DFT results

hexagonal WSi2 [P6_222], (0001) slab, thickness t = 6.6 Å by revTPSS => E_vac − EF 4.31 eV; vs experimental value: WSi2 (I4/mmm): work function 4.7 eV (approximate mid-value of reported values)
Si5C [P-6m2], point defect V_Si^{0} (site 4 of 5), supercell size: 36 atoms by DFT (r2SCAN) (remark: doubtful: the result may have an error that comes from the set-up or the analysis) => average nearest-neighbor outward relaxation at the defect site 0.130 Å